crystal; symmetry; system; method; remark; m_e* [mₑ]
MgPbZn₂Te₄; Amm2, orthorhombic; in the MgCdZn₂Te₄ lattice; r2SCAN; -; 0.20
HgMg2S3; P3m1; -; r2SCAN; -; 0.20
Cd2NiC10N4O8H14Cl4; P-1; -; r2SCAN; doubtful; 5.60
PbCd₄Se₅; R3m, rhombohedral; -; r2SCAN; -; 0.20
InGa2AlAs4; I-4; -; N12-SX; -; 0.08
ScAl₄N₅; Immm, orthorhombic; (001)-plane biaxial strain: -3.6%, cell clamped out of plane; r2SCAN; -; 0.49
BaLuAgS3; Cmcm; -0.5% biaxial strain in the (001) plane; r2SCAN; -; 0.63
Na₂YLaTe₄; P2/m, monoclinic; -; N12-SX; doubtful; 0.42